{"compound": "wurtzite Al0.83Sc0.17N with Y on 4.17% of the cation sites", "system": "stress-free, one quasi-random Al38Sc8Y2N48 cell", "method": "r2SCAN+rVV10", "remark": "not checked against measurements", "a-axis lattice parameter [Å]": 3.208, "c lattice parameter [Å]": 5.033}
{"compound": "LuAg2", "space_group": "I4/mmm", "experiment": "a = 3.628, c = 9.113 Å (MoSi2 type)", "method": "RPBE", "a-axis length [Å]": 3.723, "unit-cell parameter c [Å]": 9.314}
{"compound": "polar o-phase HfO2 with Zr replacing 75% of the cations plane by plane, in adjacent cation planes normal to its b axis", "system": "no applied stress or strain, modeled with a Zr24Hf8O64 cell", "method": "PBEsol", "a-axis lattice parameter [Å]": 5.249, "lattice constant b [Å]": 5.043, "c lattice parameter [Å]": 5.063}
{"compound": "the 180° domain wall on (11-20) in wurtzite Al0.583Mg0.208Zr0.208N", "system": "the armchair inversion boundary, one random arrangement of 240 sites", "method": "r2SCAN+rVV10", "unit-cell parameter a in the single-domain state [Å]": 3.285, "lattice parameter c of a single domain [Å]": 5.023}